AlWO4 (space group No. 12) | r2SCAN | density: 7.69 g/cm³ | energy above competing phases: -16 meV/atom | cohesive energy: 6.53 eV/atom; vs lab value: density 7.69 g/cm³ (single crystal)
La2Ni17 (space group R-3m) | r2SCAN | density: 8.73 g/cm³ | energy above competing phases: 25 meV/atom | cohesive energy: 4.70 eV/atom | states at Fermi level: 1.00 per eV per atom
Rb2LiRhBr6 (space group No. 225) | PBEsol | density: 4.54 g/cm³
K2ScInSe4 (space group P2/m) | r²SCAN+rVV10 | density: 4.33 g/cm³ | energy above competing phases: 55 meV/atom | cohesive energy: 3.88 eV/atom
KScBr4 (space group No. 88) | r2SCAN | density: 3.12 g/cm³ | energy above competing phases: 70 meV/atom | cohesive energy: 3.62 eV/atom
SmCuP2 (space group No. 139) | PBE | density: 6.46 g/cm³ | energy above competing phases: 32 meV/atom | states at Fermi level: 0.21 per eV per atom
Zr4PtGa12 (space group No. 229) | r2SCAN | density: 8.04 g/cm³ | cohesive energy: 4.16 eV/atom | states at Fermi level: 0.401 per eV per atom
AgBeF5 (space group No. 85) | r2SCAN | density: 4.25 g/cm³ | energy above competing phases: 38 meV/atom | cohesive energy: 3.70 eV/atom
BiMnO3 (bismuth manganite) (space group No. 15) | r²SCAN+U+rVV10 | density: 8.44 g/cm³; vs lab value: BiMnO3 (perovskite): density 8.43 g/cm³ (from unit-cell volume)
CuPdO2 (space group No. 47) | r2SCAN | density: 7.19 g/cm³ | energy above competing phases: 45 meV/atom | cohesive energy: 4.08 eV/atom | states at Fermi level: 0.28 per eV per atom
Mn2NbSn (space group Fm-3m) | r2SCAN | density: 8.05 g/cm³ | cohesive energy: 4.15 eV/atom | states at Fermi level: 0.394 per eV per atom
BeP2O6 (beryllium metaphosphate) (space group No. 122) | PBE | density: 2.38 g/cm³ | energy above competing phases: -109 meV/atom | cohesive energy: 5.57 eV/atom
BaMg2Bi2 (space group No. 164) | r2SCAN | density: 5.86 g/cm³ | energy above competing phases: -99 meV/atom | cohesive energy: 2.80 eV/atom; vs lab value: density 5.95 g/cm³ (Al2CaSi2 type, X-ray density)
Gd2O (space group No. 224) | r2SCAN | density: 7.38 g/cm³ | cohesive energy: 5.54 eV/atom | states at Fermi level: 0.548 per eV per atom
Co8Ni4P5 (space group No. 87) | PBE | density: 7.81 g/cm³ | energy above competing phases: 35 meV/atom | cohesive energy: 4.98 eV/atom | states at Fermi level: 0.76 per eV per atom
GdCu4In (space group No. 216) | r2SCAN | density: 9.34 g/cm³ | energy above competing phases: -18 meV/atom | cohesive energy: 3.94 eV/atom | states at Fermi level: 0.03 per eV per atom
YH2Br (space group No. 166) | r²SCAN+rVV10 | density: 4.55 g/cm³ | energy above competing phases: -17 meV/atom | cohesive energy: 3.89 eV/atom
CoRuF6 (space group No. 148) | r²SCAN+U | density: 4.56 g/cm³
K2Sr(O2)2 (space group No. 72) | r2SCAN | density: 3.26 g/cm³ | cohesive energy: 3.70 eV/atom
Nb2Co2GaSb (space group I-42d) | r2SCAN | density: 8.38 g/cm³ | energy above competing phases: -16 meV/atom | cohesive energy: 5.01 eV/atom
CsCoCl4 (space group No. 14) | r²SCAN+rVV10 | density: 3.62 g/cm³ | energy above competing phases: 31 meV/atom | cohesive energy: 3.27 eV/atom
Lu2Pd2Pb (space group No. 127) | r2SCAN | density: 11.96 g/cm³ | energy above competing phases: -41 meV/atom | states at Fermi level: 0.51 per eV per atom
Na2ZnS2 (space group No. 72) | r²SCAN+rVV10 | density: 2.84 g/cm³ | energy above competing phases: 13 meV/atom | cohesive energy: 3.19 eV/atom
TiMo (space group No. 65) | r2SCAN | density: 7.48 g/cm³ | cohesive energy: 5.25 eV/atom | states at Fermi level: 1.33 per eV per atom